With MACE-MPA-0 (machine-learned potential), we obtain for TaNb2W3C5 in Cm (-2% biaxial strain in the (010) plane) an energy difference ΔE with respect to the unstrained lattice of 13.88 meV per atom and a mean in-plane stress (negative in compression) of -9.719 GPa.
Calculations on TlSe-type InGaSe2 in I4/mcm (-4.5% biaxial strain in the (100) plane) with rVV10 yield an energy difference ΔE with respect to the unstrained lattice of 24.35 meV per atom and a mean in-plane stress (negative in compression) of -3.371 GPa.
Calculations on a sheet of PTeAsSe2 (+6% uniaxial strain in its plane, at right angles to a shortest lattice vector) with MACE-MPA-0 (machine-learned potential) (remark: doubtful: it relaxed to a cell whose proportions differ from the given one's by over 8%) yield an energy difference ΔE with respect to the unstrained lattice of -1.028 meV per atom and a uniaxial stress (tension positive) of -0.151 N/m.
With PET-OMAD-S (machine-learned potential), we obtain for Pt3NiSi4 in Pm, monoclinic (-1% biaxial strain in the (001) plane) an energy difference ΔE with respect to the unstrained lattice of 2.326 meV per atom and a mean in-plane stress (negative in compression) of -2.726 GPa.
With PET-OMat-S (machine-learned potential), we obtain for Mn2FeNi3 in Pmmm, orthorhombic (+4.5% shear strain between [010] and [100]) an energy difference ΔE with respect to the unstrained lattice of 7.594 meV per atom and a shear stress of 4.563 GPa.
Calculations on 21R-silicon carbide (-2% biaxial strain in the (0001) plane) with EDIP (force field) yield an energy difference ΔE with respect to the unstrained lattice of 13.64 meV per atom and a mean in-plane stress (negative in compression) of -10.79 GPa.
With DFT (PBEsol), we obtain for ordered K1.5Li1.5P0.5As0.5 in R3m, rhombohedral (+0.8% biaxial strain in the (0001) plane) an energy difference ΔE with respect to the unstrained lattice of 0.245 meV per atom and a mean in-plane stress (negative in compression) of 0.259 GPa.
Calculations on TiNiCo2Si2 in P21/c, monoclinic (+2.4% shear strain between [100] and [010]) with PET-OMat-S (machine-learned potential) yield an energy difference ΔE with respect to the unstrained lattice of 1.915 meV per atom and a shear stress of 2.115 GPa.
With PBE+D3(BJ), we obtain for ordered Cd0.5Hg0.5S0.25Te0.75 in Pm, monoclinic (-2.4% biaxial strain in the (100) plane) an energy difference ΔE with respect to the unstrained lattice of 4.450 meV per atom and a mean in-plane stress (negative in compression) of -0.895 GPa.
With rVV10, we obtain for PbZnO2 in P4mm, tetragonal (+2.4% uniaxial strain along [110], other dimensions held) (remark: doubtful: it includes the strain energy of another functional's geometry) an energy difference ΔE with respect to the unstrained lattice of 0.036 meV per atom.
Calculations on a sheet of antimony telluride (Sb2Te3) (+1% biaxial strain in its plane) with PET-MAD-S 1.6 (machine-learned potential) yield an energy difference ΔE with respect to the unstrained lattice of 1.321 meV per atom and an average in-plane stress σ2D (+ tensile, − compressive) of 0.671 N/m.
With PET-OMAD-S (machine-learned potential), we obtain for TaW6Mo in P2/m, monoclinic (-1% biaxial strain in the (001) plane) an energy difference ΔE with respect to the unstrained lattice of 4.295 meV per atom and a mean in-plane stress (negative in compression) of -4.349 GPa.
With GFN1-xTB (tight binding), we obtain for Ga6AlP3As4 in R3m (+1% biaxial strain in the (0001) plane) an energy difference ΔE with respect to the unstrained lattice of 1.889 meV per atom and a mean in-plane stress (negative in compression) of 1.294 GPa.
With DFT (PBEsol), we obtain for B-Nb2O5 in C2/c (-1.5% uniaxial strain along [100]) an energy difference ΔE with respect to the unstrained lattice of 1.974 meV per atom and a tension-positive uniaxial stress of -3.403 GPa.
With DFT (PBE), we obtain for K2TaNbO6 in R3m (-1.5% biaxial strain in the (11-20) plane) an energy difference ΔE with respect to the unstrained lattice of 5.008 meV per atom and a mean in-plane stress (negative in compression) of -4.123 GPa.
With MACE-MPA-0 (machine-learned potential), we obtain for spinel cobalt chromite in Fd-3m, cubic (-2.4% biaxial strain in the (001) plane, other dimensions held) an energy difference ΔE with respect to the unstrained lattice of 15.89 meV per atom and a mean in-plane stress (negative in compression) of -10.51 GPa.
With SCAN, we obtain for anatase-type ZrO2 in I41/amd (+3% biaxial strain in the (001) plane) an energy difference ΔE with respect to the unstrained lattice of 21.07 meV per atom and a mean in-plane stress (negative in compression) of 7.997 GPa.
Calculations on SiO2 in P6322 (+2.4% biaxial strain in the (10-10) plane, other dimensions held) with DFT (LDA) yield an energy difference ΔE with respect to the unstrained lattice of 9.364 meV per atom and a mean in-plane stress (negative in compression) of 4.109 GPa.
With DFT (LDA), we obtain for Sb2STe2 in R3m, rhombohedral (+1% biaxial strain in the (0001) plane) an energy difference ΔE with respect to the unstrained lattice of 1.480 meV per atom and a mean in-plane stress (negative in compression) of 0.831 GPa.
Calculations on β-sodium bisulfate (+2.4% shear strain between [100] and [010]) with DFT (r2SCAN) yield an energy difference ΔE with respect to the unstrained lattice of 0.535 meV per atom and a shear stress of 0.589 GPa.
With rVV10, we obtain for ordered Mg0.5Cd0.5PbO2 in I4mm, tetragonal (-0.8% biaxial strain in the (001) plane) an energy difference ΔE with respect to the unstrained lattice of 1.051 meV per atom and a mean in-plane stress (negative in compression) of -1.147 GPa.
With PBE+D3(BJ), we obtain for zinc blende aluminum phosphide (+1.2% biaxial strain in the (110) plane) an energy difference ΔE with respect to the unstrained lattice of 3.250 meV per atom and a mean in-plane stress (negative in compression) of 2.128 GPa.
Calculations on Cd4Zn4STe7 in Cm (+2% biaxial strain in the (100) plane, other dimensions held) with MACE-MPA-0+D3(BJ) (machine-learned potential) yield an energy difference ΔE with respect to the unstrained lattice of 7.470 meV per atom and a mean in-plane stress (negative in compression) of 1.875 GPa.
Calculations on zinc blende cadmium telluride in F-43m, cubic (+1% uniaxial strain along [111]) with bond-order (force field) yield an energy difference ΔE with respect to the unstrained lattice of 0.534 meV per atom and a tension-positive uniaxial stress of 0.504 GPa.